{"formula": "Ba3Br5F", "sg": "Amm2, #38", "xc": "r²SCAN+rVV10", "total magnetic moment per atom [Bohr magnetons per atom]": 0.00}
{"formula": "copper(I) iodide", "sg": "P-3m1, #164", "xc": "r²SCAN+rVV10", "total magnetic moment per atom [Bohr magnetons per atom]": 0.00}